Within ωB97M-V/SMD//B3LYP-D4, the first transition state in the aqueous cleavage of the In-O bond of In(OH)2(H2O)-OGa(OH)2(H2O) (a cluster model of an oxide of In, Ga, Zn or Sn, such as IGZO or ITO) by F⁻ (3 further explicit waters, etchant at 1 mol/L, a path on which the metal first binds the new group; at this point: In-F forms) is found to have a In-F Wiberg bond order (forming bond) of 0.10.